{"compound": "ZrTiAs2Te2", "space_group": "Imm2", "system": "neutral Ti vacancy, 30-atom cell", "method": "r2SCAN+SOC", "DOS within ~0.4 eV of EF [states/eV per atom]": 0.383}
{"compound": "YAl2InN4", "space_group": "C2/m", "method": "SevenNet-0 (machine-learned potential)", "Debye temperature derived from elastic moduli [K]": 556.2}
{"compound": "AlIn₄P₂Sb₃(010) surface", "space_group": "Imm2", "system": "8.8 Å film", "method": "r²SCAN", "ionization potential (IP) [eV]": 4.70}
{"compound": "Au₃Pd₂La₂", "space_group": "C2/m", "system": "neutral Pd-on-Au antisite (Pd_Au) (12-fold site), 28-atom cell", "method": "r²SCAN", "DOS within ~0.4 eV of EF [states/eV per atom]": 0.445}
{"compound": "KCrC₄H₄O₁₀", "space_group": "C2/m", "system": "neutral O monovacancy (V_O) (site 3 of 3), 40-atom cell", "method": "PBEsol", "total magnetic moment per cell [Bohr magnetons]": 6, "highest spin magnetic moment among all atomic sites [Bohr magnetons]": 2.488}
{"compound": "TiS", "space_group": "P63/mmc", "system": "N substituting for S, 1 in 18", "method": "BEEF-vdW", "DOS within ~0.4 eV of EF [states/eV per atom]": 0.665}
{"compound": "InTi₂S", "space_group": "R3m", "system": "O atom occupying a S lattice site (O_S), 1 in 7", "method": "r2SCAN+SOC", "DOS within ~0.4 eV of EF [states/eV per atom]": 0.665}
{"compound": "Cu₃ZrHf(001) surface", "space_group": "Cmcm", "system": "8.4 Å film", "method": "HSE06", "remark": "doubtful: it includes the strain energy of another functional's geometry", "γ_surf [J/m^2]": 1.83}